Simulation summary

When [In(C2HO4)(H2O)5]²⁺ dissolved in water (octahedral, singlet, ligand bound by 1 carboxyl O, protonated at carboxyl O; ligand, in any protonation state: oxalate) is calculated with B3LYP-D4/C-PCM with no outer waters, the In–O coordination distance for the bound carboxyl group is 2.144 Å, the shortest In–OH2 bond length is 2.194 Å and the In–H2O bond length (max) is 2.213 Å.